r2SCAN predicts that C2HfTa (space group I41/amd, no. 141) has a net moment of 0.0 μB/atom.
PBEsol, with HSE06's band energies gives ordered CdTe0.5S0.5 (space group I-42d, no. 122) a weighted electron mobility, the mobility times the density-of-states mass to the power 3/2 of 36 cm²/(V s) and an electron mobility along c, where the crystal is tetragonal, trigonal or hexagonal of 800 cm²/(V s).